Crystal, Space group, Case, Theory, Result
H2P2ZrO6, -, "nitrogen substitutional on oxygen (NO) in a sheet, substitution level 1/18", HSE06, calculated gap between filled and empty levels 2.733 eV; net spin moment of the cell 1 μB; largest spin moment on one atom 0.563 μB
Li6UO6, #166, "fluorine substitutional on oxygen (FO), substitution level 1/24", HSE06, calculated gap between filled and empty levels 1.903 eV; net spin moment of the cell 1 μB; largest spin moment on one atom 1.077 μB
Ga2Al3P3Sb2, #44, "neutral gallium on the phosphorus site (GaP) (next to 4 Al), periodic cell with 30 atoms", HSE06, calculated gap between filled and empty levels 0.000 eV
antiperovskite Ba3SnO, -, "arsenic substitutional on oxygen (AsO), substitution level 1/8", HSE06, calculated gap between filled and empty levels 0.000 eV
In6GaNAs6, P1, -, LDA, calculated gap between filled and empty levels 0.000 eV
Sc2GeO5, #15, "neutral scandium monovacancy (VSc) (site 3 of 3), periodic cell with 48 atoms", PBEsol, calculated gap between filled and empty levels 0.000 eV
CaMg6ZnO8, #123, "neutral oxygen monovacancy (VO) (next to 2 Ca, 2 Mg and 2 Zn), periodic cell with 32 atoms", DD-r2SCANH, calculated gap between filled and empty levels 2.842 eV
MgPbSSe, #187, "aluminum substitutional on magnesium (AlMg), +1.6% biaxial strain in the (0001) plane (indexed on the ordered cell), 25% Al doping", LDA, calculated gap between filled and empty levels 0.000 eV
Sn6SiGe7, #160, "lead substitutional on tin (PbSn) (site 3 of 6), 16.7% Pb substitution", HSE06, calculated gap between filled and empty levels 0.000 eV
SrCuNiF6, #5, "neutral fluorine monovacancy (VF) (site 3 of 3), periodic cell with 27 atoms", LC-ωPBE, calculated gap between filled and empty levels 5.047 eV; net spin moment of the cell 8 μB; largest spin moment on one atom 1.783 μB
Mo4SSe2Te5, Cm, "N substituting for Se (site 2 of 2), 1 in 4", optB88-vdW, calculated gap between filled and empty levels 0.000 eV
zinc-blende HgSe, -, -, HISS, calculated gap between filled and empty levels 0.144 eV